First-principles data

Formula & System & Theory & Remark & Activation barrier relative to the adsorbed state [eV] \\
\hline
bare TiN(100) & reaction Ru(tmm)(CO)3 → Ru(tmm)(CO)2* + CO* (Ru(tmm)(CO)3 = tricarbonyl(trimethylenemethane)ruthenium) at a full inhibitor layer of octylphosphonic acid (bound by OctPO3H2 → PC8H18O3* + ½ H2; 5.0 per nm²), less one molecule per cell,, 1.78 nm² cell & r2SCAN+rVV10 & not checked against measurements; from a constrained structure, not a true saddle; its electronic state is in doubt & 3.50 \\